Simulation summary

SnO$_2$(0001) (No. 152) (10.4 Å thick) was studied in PBE0@PBE, where its ionization energy equals 9.1 eV. When SnO2 (P42/mnm) is measured, the ionisation energy is 8.6 eV.
Within PBEsol+D3, SnSTe (No. 156) is found to have an average DOS within approximately ±0.2 eV of the Fermi level of 0.320 states/eV per atom.